PZT 50/50 (P4/mmm), on the lattice of Ba2ZrTiO6 by r2SCAN => mean nearest-neighbor separation 2.172 angstrom, average nearest-neighbor distance at the 12-coordinate Pb site 2.906 angstrom
WMoN2 (P63/mmc) by AM05 => V/N 9.9 Å3/atom
PbFCl-type BrFSr, -3% uniaxial strain along [110], other dimensions held by PBE (remark: doubtful) => hole conductivity effective mass (directional harmonic mean) 1.167 m_e
NiO<sub>4</sub>Y<sub>2</sub> (I4/mmm) by r2SCAN => V/N 12.0 Å3/atom